Task: estimate the r2SCAN+rVV10 result for CuSn3O4 (space group P4mm) (-0.8% biaxial strain in the (001) plane).
Answer: density of states within about 0.2 eV of the Fermi level 0.193 states/eV per atom

Task: estimate the GGA-PBEsol result for the lead iron tin oxide PbFe$_{2}$SnO$_{6}$ (space group #225).
Answer: density of states within about 0.2 eV of the Fermi level 0.399 states/eV per atom, spin polarisation near the Fermi level -2.69 % and largest spin moment on one atom 2.718 μB